First-principles data

HI/Rh(111) (methylcyclopentadienyl precoverage 1.9 nm⁻²), surface cell area 1.57 nm² | rev-vdW-DF2 (remark: a bond is so stretched that an adsorbate may be little more than its pieces; includes a transfer of charge that depends on the cell, and is probably overstated) | shortest H–Rh bond length between adsorbate and surface 1.68 Å